Simulation summary

Compound, Space group, Case, Theory, Result
Cu6TaVTe8, P-4m2, biaxially strained by +2% in the (110) plane, r²SCAN, "hole mass (harmonic mean over directions) 0.443 m_e; energy relative to the unstrained cell 4.061 meV/atom; mean in-plane stress, positive in tension 1.300 GPa"
Ge5Si8C, R3m, biaxially strained by -3% in the (0001) plane, r2SCAN+rVV10, density of states within about 0.4 eV of the Fermi level 0.083 states/eV per atom